r²SCAN ΔSCF on r²SCAN+rVV10 geometries gives a surface Hf atom (bonded to 5 O and H, and to Si of the adsorbate; 0.9 Å below the adsorbate-free surface's top heavy atom) beside intact adsorbed SiHMe3 on bare m-HfO$_2$(001) surface (coverage = 0.95/nm2) (remark: its lab check passed, but had no case like this; the surface is metastable, as it has a lower form; its calibration, in a metal, may not carry over; at best metastable, as a reacted form is lower; less sure for a transition metal in a compound) a binding energy E$_b$ of the hafnium 4f7/2 level with respect to the vacuum level of the surface without adsorbates (calibrated to one measured line) of 22.12 eV.